DFT results

| Formula | System | Method | Remark | Additional s electron count in the atom's sphere compared with its defect-free value |
|---|---|---|---|---|
| amorphous phase of InGaZnO4 (3 K/ps quench) | Ga atom (with a share of the trapped electrons; neighbours O at 1.82, 1.91 and 1.92 Å; nearest metal Zn at 2.34 Å; 4.51 Å from the defect) at interstitial H (charge -1; as a hydroxyl; nearest metals Ga at 2.4 Å, Zn at 2.5 Å, Ga at 2.5 Å, Zn at 2.7 Å and Zn at 2.8 Å) | r²SCAN | a learned potential made the glass; it may ionize in a larger cell; metals trap two of the electrons, and in HSE06 such forms are almost never as stable as charge +1; includes a lasting rearrangement of the glass | 0.12 |